| crystal | symmetry | functional | result | measured |
|---|---|---|---|---|
| CuN3 | I41/amd | r2SCAN+rVV10 | volumetric mass density 3.85 g cm⁻³; formation energy ΔEcp relative to the most competing phases 598 meV per atom; E_coh 4.07 eV atom⁻¹ | CuN3 (I41/a): density = 3.26 g/cm³ (293 K) |
| Li5Tl2 | R-3m | DFT (r2SCAN) | volumetric mass density 5.66 g cm⁻³; formation energy ΔEcp relative to the most competing phases -6 meV per atom; Fermi-level density of states 0.33 per eV per atom | - |